A neutral As monovacancy (next to 3 Al and 1 In) in InGaAlAs3 [No. 156] (24-atom simulation cell) was studied in DFT (PBEsol) (remark: doubtful: the moment doesn't fit the electron count, so bands are partly filled on this k-mesh), where its net spin moment of the cell equals 0.561 μB and its largest spin moment on one atom equals 0.031 μB.
A neutral Fe vacancy in LiMgFeO3 [C2] (36-atom cell) was studied in DFT (PBEsol), where its net spin moment of the cell equals 0.000 μB and its largest spin moment on one atom equals 3.659 μB.
Within DFT (PBEsol), Au substituting for Mg in MgZn2Se2Te [Imm2] (1 in 5) (remark: doubtful: the moment doesn't fit the electron count, so bands are partly filled on this k-mesh) is found to have a net spin moment of the cell of 0.777 μB and a largest spin moment on one atom of 0.130 μB.
Within DFT (PBEsol), a neutral H interstitial in vacancy-ordered double perovskite Rb2ZrCl6 [Fm-3m] (36-atom cell) is found to have a net spin moment of the cell of 1 μB and a largest spin moment on one atom of 0.171 μB.
A Cr-for-Mo substitution in CaMo2O4 [No. 74] (substituted fraction x = 1/8) was studied in rev-vdW-DF2, where its net spin moment of the cell equals 0.000 μB and its largest spin moment on one atom equals 2.632 μB.
Si substituting for N (site 3 of 4) in Ga3N2P [Cm] (1 in 12) was studied in r2SCAN+D3(BJ)-ATM, where its net spin moment of the cell equals 0.926 μB and its largest spin moment on one atom equals 0.195 μB.
Te substituting for Br (next to 2 K, 3 Rb and 1 Tl) in Rb2KTlBr4 [P2/m] (1 in 16) was studied in r2SCAN meta-GGA, where its net spin moment of the cell equals 1 μB and its largest spin moment on one atom equals 0.458 μB.
Within DFT (PBEsol), substitutional Be in hcp Co (substituted fraction x = 1/36) (remark: doubtful) is found to have a net spin moment of the cell of 54.64 μB.
A Rh-for-Al substitution in chalcopyrite AgAlS2 [No. 122] (substituted fraction x = 1/8) was studied in DFT (PBEsol), where its net spin moment of the cell equals 2 μB and its largest spin moment on one atom equals 0.891 μB.
Within AM05, a neutral Al vacancy (4-fold site) in Ga5Al2N5P2 [P1] (28-atom cell) (remark: doubtful) is found to have a net spin moment of the cell of 0.006 μB and a largest spin moment on one atom of 0.002 μB.
A neutral Pr monovacancy in Ba2PrSbO6 [No. 148] (40-atom simulation cell) was studied in MGGAC, where its net spin moment of the cell equals 3 μB and its largest spin moment on one atom equals 1.177 μB.
Within DFT (PBEsol), a Ge-for-In substitution (site 1 of 2) in ZnIn2MnO6 [No. 146] (substituted fraction x = 1/8) is found to have a net spin moment of the cell of 11.06 μB and a largest spin moment on one atom of 2.359 μB.
Within r2SCAN meta-GGA, Ti substituting for V (site 5 of 5) in V5O12 [P1] (10% Ti) is found to have a net spin moment of the cell of 1 μB and a largest spin moment on one atom of 0.619 μB.
A neutral Cd vacancy in CdZn3O4 [P21] (32-atom cell) was studied in DFT (PBEsol) (remark: doubtful: the moment doesn't fit the electron count, so bands are partly filled on this k-mesh), where its net spin moment of the cell equals 1.823 μB and its largest spin moment on one atom equals 0.264 μB.
A neutral F monovacancy in SrY2F8 [No. 123] (33-atom simulation cell) was studied in DFT (PBEsol), where its net spin moment of the cell equals 1 μB and its largest spin moment on one atom equals 0.062 μB.
A Zn-for-Sn substitution in Sr2SnO4 [No. 138] (substituted fraction x = 1/4) was studied in r2SCAN meta-GGA, where its net spin moment of the cell equals 1.999 μB and its largest spin moment on one atom equals 0.378 μB.
Within LAK, a neutral Si vacancy (site 2 of 2) in SnGeSi2O8 [P2] (24-atom cell) is found to have a net spin moment of the cell of 4 μB and a largest spin moment on one atom of 0.656 μB.
A neutral P-on-Ga antisite (site 4 of 6) in InGa6P3As4 [No. 160] (42-atom simulation cell) was studied in DFT (PBEsol) (remark: doubtful: it relaxed to a cell whose proportions differ from the given one's by over 8%), where its net spin moment of the cell equals 0.198 μB and its largest spin moment on one atom equals 0.024 μB.
A Ni-for-Zr substitution in zircon (ZrSiO4) (substituted fraction x = 1/6) was studied in r2SCAN meta-GGA, where its net spin moment of the cell equals 4 μB and its largest spin moment on one atom equals 1.987 μB.
Within r2SCAN meta-GGA, a Mg-for-Si substitution (site 1 of 2) in α-Si3N4 (substituted fraction x = 1/12) is found to have a net spin moment of the cell of 2 μB and a largest spin moment on one atom of 0.460 μB.
A Sr-for-K substitution (10-fold site) in K5PdO2Br [No. 123] (substituted fraction x = 1/20) was studied in r2SCAN+rVV10 (remark: doubtful: the moment doesn't fit the electron count, so bands are partly filled on this k-mesh), where its net spin moment of the cell equals 0.832 μB and its largest spin moment on one atom equals 0.010 μB.
A neutral Pd monovacancy (site 4 of 5) in MnPd14Ga [No. 123] (32-atom simulation cell) was studied in r2SCAN meta-GGA (remark: doubtful), where its net spin moment of the cell equals 12.88 μB.
Within r2SCAN meta-GGA, a Cr-for-Au substitution in AuCu I (substituted fraction x = 1/16) (remark: doubtful) is found to have a net spin moment of the cell of 4.315 μB.
A Ru-for-Nb substitution in Nb2O5 [No. 2] (substituted fraction x = 1/8) was studied in SOGGA11, where its net spin moment of the cell equals 2.998 μB and its largest spin moment on one atom equals 1.702 μB.
Within LDA+U, a Mn-for-Cu substitution in delafossite CuGaO2 (25% Mn-doped) (remark: doubtful: the moment doesn't fit the electron count, so bands are partly filled on this k-mesh) is found to have a net spin moment of the cell of 4.143 μB and a largest spin moment on one atom of 4.083 μB.
A vanadium-for-Cr substitution in SrMnCr2O8 [No. 147] (substituted fraction x = 1/6) was studied in AM05 (remark: not the ground state), where its net spin moment of the cell equals 14 μB and its largest spin moment on one atom equals 3.842 μB.
Within DFT (PBEsol), Bi substituting for Zn (site 2 of 3) in Be4CdZn3Te8 [P3m1] (16.7% Bi) (remark: doubtful) is found to have a net spin moment of the cell of 0.216 μB and a largest spin moment on one atom of 0.049 μB.
A neutral Tl self-interstitial in Cs4TlCl5 [No. 79] (40-atom simulation cell) was studied in WC, where its net spin moment of the cell equals 1 μB and its largest spin moment on one atom equals 0.083 μB.
Within r2SCAN+rVV10, a N-for-O substitution (3-fold site) in PdTeO3 [No. 11] (substituted fraction x = 1/18) is found to have a net spin moment of the cell of 1 μB and a largest spin moment on one atom of 0.444 μB.
Within r2SCAN meta-GGA, a P-for-O substitution (site 4 of 4) in K6CuSi2O8 [No. 2] (substituted fraction x = 1/16) (remark: doubtful: two programs disagree under PBEsol) is found to have a net spin moment of the cell of 3 μB.
Within r2SCAN meta-GGA, Ag substituting for Sr in SrCa2WN4 [Pmn21] (1 in 4) is found to have a net spin moment of the cell of 1 μB and a largest spin moment on one atom of 0.215 μB.
A Si-for-Al substitution (next to 3 P and 1 Sb) in Al5PAsSb3 [No. 160] (substituted fraction x = 1/20) was studied in DFT-LDA (remark: doubtful: the moment doesn't fit the electron count, so bands are partly filled on this k-mesh), where its net spin moment of the cell equals 0.555 μB and its largest spin moment on one atom equals 0.178 μB.